monoclinic Al7BN8 (space group No. 8), Si substitutional on N, ordered alloy, 2a site coordinated by 1 B and 3 Al at an average distance of 1.83 Å
functional: HSE06
distance from the Si atom to its nearest neighbour, N (charge +5): 1.78 Å
displacement of the Si atom from the lattice site (charge +5): 1.57 Å
distance from the Si atom to its nearest neighbour, N (charge +4): 1.80 Å
displacement of the Si atom from the lattice site (charge +4): 1.40 Å
distance from the Si atom to its nearest neighbour, N (charge +3): 1.85 Å
displacement of the Si atom from the lattice site (charge +3): 1.30 Å